Simulation summary

an isolated pair of neutral Ar and I atoms, lowest electronic state found, relative to the separate atoms by scalar-relativistic ωB97M-V (remark: not checked against measurements) => interaction energy at a separation of 2 Å 5.715 eV, interaction energy at a separation of 2.2 Å 2.921 eV, interaction energy at a separation of 2.4 Å 1.450 eV, interaction energy at a separation of 2.6 Å 0.689 eV, interaction energy at a separation of 2.8 Å 0.302 eV, interaction energy at a separation of 3 Å 0.112 eV
thermal ALD of NiSi2 on Si-terminated NiSi2(111) from Ni(tmeda)Cl2, then SiHCl3, then H2, doses: 10 Pa for 2 s then 100 Pa for 10 s then 100 Pa for 10 s, with 5 s purges, tmeda: tetramethylethylenediamine by a mean-field microkinetic model on r2SCAN+rVV10//rev-vdW-DF2 (worse than guessing on published processes) (remark: this model missed its lab check; growth from the precursor alone may be false; the model has no sink for the precursor's carbon, so any that stays limits growth; some by-products' volatility is assumed; the precursor may be bound too weakly, as this method favours another spin; saturation is unsure, as dense layers rebuild the surface; no growth of NiSi2; that may be false, as this functional puts deposition too far uphill) => net Ni atom uptake per ALD cycle at 100 °C 0.00 atoms/nm², net Si atom uptake per ALD cycle at 100 °C 0.00 atoms/nm², net Ni atom uptake per ALD cycle at 200 °C 0.00 atoms/nm², net Si atom uptake per ALD cycle at 200 °C 0.00 atoms/nm²
interstitial carbon impurity at the Σ17 asymmetric grain boundary (1 5̄ 5)/(7̄ 1̄ 1) in body-centred cubic molybdenum, misorientation angle 61.9°, site at rank 61 of 64 in descending stability according to a machine-learned interatomic potential, solute atoms per area 0.71 nm⁻² by LAK + Landauer transport (remark: the same calculation in r2SCAN missed its lab check on pure metals' clean boundaries) => Δγ_GB (specific resistance change from the clean GB) 0.053 fΩ m², specific resistance 1.08 fΩ m², mean electron reflection probability for incidence from the (1 5̄ 5) grain 54.3 %, mean electron reflection probability for incidence from the (7̄ 1̄ 1) grain 57.0 %, area-normalized Landauer conductance 0.5163 ×10¹⁵ S/m²
gas-phase reaction Zn(NEtMe)2 + HF → ZnF(NEtMe) + HNEtMe by PBE0-D3(BJ) (remark: not checked against measurements) => reaction enthalpy at 298 K -52.2 kJ mol⁻¹, reaction entropy at 298 K and 1 bar 38 J/(mol K)
a 3-atom Mo cluster on Si(100)-(2×1), with one H on each dimer atom, lowest form found, including any reaction with the surface by r2SCAN+rVV10 (remark: it reacts with the surface, and a lower structure may well be missing) => shortest Mo-Mo internuclear distance in the cluster 2.37 Å, d_min to surface H 1.72 Å, q_B(cluster) 2.02 e, Hirshfeld net spin population N↑ − N↓ of the cluster 0.0 Bohr magnetons, adhesion energy from a single-point free-cluster reference at the supported geometry (positive if bound) 7.87 eV
HfO₂ in the monoclinic P21/c phase with cation-site fractions of 6.25% Al and 3.12% Si and a compensating O-site vacancy fraction of 1.56%, zero external stress, random alloy modelled by one Hf₂₉Al₂SiO₆₃ SQS by DFT (LDA) (remark: not checked against measurements) => pseudocubic lattice parameter, shortest axis 5.041 Å, second-longest pseudocubic lattice parameter 5.086 Å, length of the longest pseudocubic cell edge 5.229 Å
reduced-density amorphous InGaZnO₄ (ρ = 4.75 g cm⁻³), Zn atom (bonded to 4 O; 3.18 Å from the defect) at an O vacancy holding one H (charge -1; as H on metal; the missing O was bonded to 1 Ga and 3 Zn; nearest metals Ga at 1.7 Å, Zn at 1.8 Å, Zn at 2.1 Å, Ga at 3.7 Å and In at 3.7 Å) by DFT (r2SCAN) (remark: not checked against measurements; a learned potential made the glass; it may ionize in a larger cell; metals trap two of the electrons, and in HSE06 such forms are almost never as stable as charge +1; without the cell's charged background, about 0.2 eV higher per unit of positive charge; with the core hole its sign may differ) => initial-state ΔBE(Zn 1s) vs. the Zn mean in the defect-free film -0.55 eV, change in the atom's initial-state Zn 1s binding energy on introducing the defect -0.03 eV
amorphous SiN:H network in which H makes up 20% of the atoms (Si₄₄N₆₂H₂₆ cell), one CO2 molecule, most favorable site in one cell, center to nearest glass atom 2.26 Å before insertion, shortest contact after insertion 2.23 Å for O–H by PBE0-D3(BJ) on r2SCAN+rVV10 geometries (remark: not checked against measurements; the glass is a bond-switching model; for the intact gas, which may also react with the glass) => solution energy E_sol (gas-phase reference, negative = bound) -0.65 eV
initially clean GaN(101̄0) with 4.1 adsorbed HCl molecules per nm², removal of one surface atom as NH3(g), periodic surface cell, 0.99 nm² in area by r2SCAN+rVV10 (remark: not checked against measurements; an upper bound) => ΔE_rem (minimum over sites found, any ligands supplied by the surface) 6.19 eV
CdRh₂La₂ [P4/mbm, No. 127], r2SCAN-relaxed structure by PBEsol + Boltzmann transport with a constant mean free path (remark: the same calculation in r2SCAN missed its lab check) => 1/(e·abs(mean R_H)) at 295 K 1.69 ×10²² cm⁻³, Hall mobility per nanometre of carrier mean free path (T = 295 K) 1.56 cm²/(V s)
the gas-phase dissociative electron attachment e⁻ + MnBr(CO)5 → MnBr(CO)4⁻ + CO by ωB97M-V//ωB97X-D3(BJ) (remark: not checked against measurements) => minimum energy thermochemically required for the reaction at 0 K -1.05 eV
ScAl7N8 [Cm], interstitial Cl, an ordered alloy by DD-RSH-CAM (remark: a lower state may be missing; not converged with the cell's size; this method missed its lab check) => (0/-1) charge transition level above the VBM 3.48 eV, (0/-1) charge transition level below the CBM 2.53 eV
one nitrogen atom introduced into the amorphous Ta₂N structure, in one cell, at the highest saddle of the easiest endless path, with nearby atoms Ta 2.00, Ta 2.03, Ta 2.18, Ta 2.22, Ta 2.54 Å away by DFT (r2SCAN) (remark: a learned potential made the glass) => net Bader charge of the nitrogen atom -1.64 e, rough estimate of the partial volume of nitrogen 11.1 Å³, largest displacement of any host atom (here Ta) 0.74 Å
quartz (silicon(IV) oxide) [P3₂21, No. 154], (C_Si–P_Si) defect complex, charge +1, C1 symmetry, atom: the defect's C, with 3 O as neighbours by DFT (r2SCAN) => highest single-atom vibrational wavenumber with all other atoms frozen 1317 cm^-1, ν̃_E (intermediate-stiffness axis, all other atoms fixed) 1282 cm^-1, Einstein-oscillator wavenumber ν̃_E for one atom vibrating along its axis of smallest force constant in an otherwise rigid lattice 628 cm^-1
CuZr₂Si₄ [Cmcm, No. 63], at the r2SCAN equilibrium geometry, lattice constants ordered c < a < b by r2SCAN + Boltzmann transport with a constant mean free path (remark: this method missed its lab check; so anisotropic that a polycrystal's value can lie far from the mean) => 1/(e·abs(mean R_H)) at 295 K 0.852 ×10²² cm⁻³, Hall mobility per nanometre of carrier mean free path (T = 295 K) 3.10 cm²/(V s)
gaseous GaMe(NiPr2)⁻, anion of: (diisopropylamido)(methyl)gallium by ωB97M-V//ωB97X-D3(BJ) => ground state multiplicity M 1